When ordered CuGa0.5Al0.5O2 [Pnnm] (-4.5% biaxial strain in the (001) plane) is calculated with CHGNet 0.3.0 (machine-learned potential), the atomic volume is 10.3 Å³/atom. When InGaAlN3 [P3m1] is calculated with PBEsol, the atomic volume is 12.4 Å³/atom. We ran MACE-MPA-0 (machine-learned potential) on ordered Ga2.5Al0.5NP2 [Cm] (-2% uniaxial strain along [010]) and found that its atomic volume is 17.3 Å³/atom. We ran PBEsol on ZrNbTa2Si4 [Pmmm] and found that its atomic volume is 15.9 Å³/atom. We ran PET-OMAD-S (machine-learned potential) on Ag3Ga4 [I4/mmm] and found that its atomic volume is 17.0 Å³/atom. When ordered Sn0.5Si0.5O2 [C2] (+1.5% uniaxial strain along [010]) is calculated with PBEsol, the atomic volume is 18.2 Å³/atom. When spinel FeIn2S4 (+2.4% uniaxial strain along [001]) is calculated with PBEsol, the atomic volume is 20.8 Å³/atom. We ran PBE+D3 on Bi4AsTe4I [C2/m] (+2% biaxial strain in the (100) plane) and found that its atomic volume is 34.7 Å³/atom.